DFT results

At the AM05 level, Ti<sub>3</sub>Cr<sub>2</sub>MoN<sub>6</sub> [P-6] (remark: doubtful: it includes the strain energy of another functional's geometry) shows an energy of mixing from TiMoN2 and TiCrN2 in the P-6 structure of 5.272 meV/atom.